DFT results

## gas-phase reaction NbMe5 + H2O → NbMe4(OH) + CH4
transition-state theory on CCSD(T)//PBE0-D3(BJ) results
remark: not checked against measurements; the barrier from the reactants' complex may be much higher
decadic logarithm of the rate per molecule (s⁻¹) at T = 200 °C with 100 Pa of the co-reactant: -0.5
decadic logarithm of the rate per molecule (s⁻¹) at T = 300 °C with 100 Pa of the co-reactant: 0.0
decadic logarithm of the rate per molecule (s⁻¹) at T = 400 °C with 100 Pa of the co-reactant: 0.4

## activated complex for nitrogen diffusion into the (110) face of tungsten, the most weakly bound atom of an adsorbed layer of 5.3 N atoms/nm² (3 per cell), with the others left on the surface, between its most stable site up to 2.15 Å deep and that 2.15 to 4.3 Å deep
rev-vdW-DF2 results
largest N-induced displacement of a host atom (all N atoms in the cell combined): 0.28 Å
total strain energy of the substrate in the simulation cell, arising from all its N atoms: 2.10 eV